Calculated properties

At the r2SCAN level, V8Ni7Rh [Imm2] shows a mean density of states in a window of roughly ±0.4 eV centred on E_F of 1.182 states/eV per atom.